Calculated properties

formula & functional & remark & energy change on dissociation at 0 K [eV] \\
\hline
gas-phase dissociation SiH2(NEt2)⁺ → SiH2⁺ + NEt2 & ωB97M-V//ωB97X-D3(BJ) & not checked against measurements & 5.81 \\